Crystal & Space group & Functional & Result \\
\hline
triclinic Ca4Ti4O11 & P1 & r²SCAN+U shifted to the HSE06 gap & calculated absorption threshold measured from the band-gap energy 0.51 eV; E_onset (direct absorption, α = 10/μm) 1.82 eV; optical absorption coefficient for vertical transitions at a wavelength of 589 nm 10 per μm; ideal solar cell efficiency η (thickness L = 0.5 μm, direct absorption) 13.6 % \\
cubic ScRu2Sb & Fm-3m & DFT (r2SCAN) & 400–700 nm absorption cross section per volume of a sphere in water in the small-particle limit 8.1 μm²/μm³; 700–1350 nm absorption cross section per volume of a sphere in water in the small-particle limit 1.8 μm²/μm³ \\
monoclinic K3Ta2AsS11 & Cc & r²SCAN shifted to the HSE06 gap & E_onset (direct absorption, α = 1/μm) 2.86 eV; calculated absorption threshold measured from the band-gap energy 0.08 eV; E_onset (direct absorption, α = 10/μm) 2.93 eV; optical absorption coefficient for vertical transitions at a wavelength of 589 nm 0.00 per μm; ideal solar cell efficiency η (thickness L = 0.5 μm, direct absorption) 6.1 % \\
TbS & Fm-3m & DFT (r2SCAN) & L* (CIELAB colour) 92; a* value -5; CIELAB b* (+ yellow, − blue) 27; chroma C* 27 \\
SrGdCuSe2S & Cmcm & DFT (r2SCAN) & net magnetic moment μ 0.00 μB/atom \\
monoclinic SbP4O12 & P2_1 & r²SCAN shifted to the HSE06 gap & n_b(589 nm) 1.33; refractive index at 589 nm at 44° to the c axis 1.45; index of refraction at 589 nm along a principal axis tilted 43° from a 1.47 \\
C12H9CoO4 & C2/c & r²SCAN+rVV10 & E_f -0.28 eV atom⁻¹ \\
tetragonal bismuth titanate & - & DFT (r2SCAN) & ΔE(VB1–VB2) 0.44 eV \\
monoclinic AgAs3O8 & C2/m & DFT (r2SCAN) & shear elastic modulus 26.6 GPa; Young's modulus 67.1 GPa; transverse contraction ratio 0.26; density 4.83 g/cc; bulk modulus 19.4 GPa; universal anisotropy 10 \\
monoclinic Ca2Cu2Si & C2/c & DFT (r2SCAN) & plasma frequency 1.94 eV; square root of the mean-square Fermi velocity 3.48 ×10⁵ m/s; ρλ 49.7 ×10⁻¹⁶ Ω m²; lowest Drude plasma frequency 1.43 eV; maximum plasma energy ħω_p 2.29 eV; product of resistivity and electron mean free path along the most favourable axis 40.4 ×10⁻¹⁶ Ω m² \\
trigonal Bi2TeSCl2 & P3m1 & r²SCAN+rVV10 & ΔE_hull 39 meV/atom; cohesive energy (E_coh) 2.95 eV atom⁻¹; density 5.89 g/cc; formation energy with SOC -0.639 eV atom⁻¹ \\
La3Mg7Ag4 & C2/m & DFT (r2SCAN) & DOS(E_F) 0.71 per eV per atom \\
Tl5CmS4 & C2/m & r²SCAN+rVV10 & ΔE_hull 17 meV/atom; cohesive energy (E_coh) 3.70 eV atom⁻¹; density 8.10 g/cc; M_tot 0.00 μB per formula unit; formation energy with SOC -0.819 eV atom⁻¹ \\
hexagonal AcNiZn & P-6m2 & DFT (r2SCAN) & position of the reflectivity dip 530 nm; R_min at the reflectivity dip 62 % \\
triclinic C10H16N2O8 & P-1 & r²SCAN+rVV10 shifted to the HSE06 gap & E_onset (direct absorption, α = 1/μm) 4.61 eV; calculated absorption threshold measured from the band-gap energy 0.18 eV; E_onset (direct absorption, α = 10/μm) 5.01 eV; optical absorption coefficient for vertical transitions at a wavelength of 589 nm 0.00 per μm; ideal solar cell efficiency η (thickness L = 0.5 μm, direct absorption) 0.0 % \\
orthorhombic InGaCl4 & Pnma & r²SCAN+rVV10 & density 3.18 g/cc \\
Pd9Sb2Te & P4/mmm & DFT (r2SCAN) & 400–700 nm absorption cross section per volume of a sphere in water in the small-particle limit 15 μm²/μm³; 700–1350 nm absorption cross section per volume of a sphere in water in the small-particle limit 4.6 μm²/μm³ \\
triclinic Ca2LaCu2GaO7 & P1 & r²SCAN+U & closest Ga–O contact distance 1.79 angstrom; closest Cu–O contact distance 1.92 angstrom; closest Ca–O contact distance 2.28 angstrom; closest La–O contact distance 2.41 angstrom \\
monoclinic Ca6Pt3Ag & P2_1/m & DFT (r2SCAN) & plasma frequency 2.12 eV; square root of the mean-square Fermi velocity 3.15 ×10⁵ m/s; ρλ 37.4 ×10⁻¹⁶ Ω m²; lowest Drude plasma frequency 1.73 eV; maximum plasma energy ħω_p 2.34 eV; product of resistivity and electron mean free path along the most favourable axis 30.7 ×10⁻¹⁶ Ω m² \\
triclinic Nb2F13 & P-1 & r²SCAN+rVV10 shifted to the HSE06 gap & n(0) 1.66; optical permittivity ε_opt 2.75; n(589 nm) 1.71; long-wavelength birefringence 0.257; Δn(589 nm) 0.359; reciprocal dispersive power 14 \\
Sc2IrPd & P4/mmm & DFT (r2SCAN) & per-atom electron population of the occupied Sc(3d) states 1.8; normalized first moment of the occupied Sc 3d projected density of states about E_F -2.94 eV; per-atom electron population of the occupied Ir(5d) states 8.1; normalized first moment of the occupied Ir 5d projected density of states about E_F -3.30 eV; per-atom electron population of the occupied Pd(4d) states 9.3; normalized first moment of the occupied Pd 4d projected density of states about E_F -3.71 eV \\
CrB-type CaSi & Cmcm & DFT (r2SCAN) & interband contribution to ε_2 at 0.5 eV 6.5; interband contribution to ε_2 at 0.75 eV 7.6; interband contribution to ε_2 at 1 eV 9.2; interband contribution to ε_2 at 1.25 eV 8.3; interband contribution to ε_2 at 1.5 eV 5.3; interband contribution to ε_2 at 2 eV 7.1 \\
rhombohedral platinum dioxide & R-3m & r²SCAN+rVV10 & valence-band hole effective mass within the ab plane 4.4 m₀; hole eff. mass (c direction) 2.1 m₀ \\
tetragonal RbAtCl4 & I4/mcm & r²SCAN+rVV10 & EFG V_zz (Rb) 1.11 ×10²¹ V/m²; η_Q(Rb) 0.00; magnitude of the Rb quadrupole coupling constant 3.58 MHz; maximum rubidium nuclear quadrupole resonance (NQR) frequency 1.79 MHz; EFG V_zz (At) -417 ×10²¹ V/m²; η_Q(At) 0.00 \\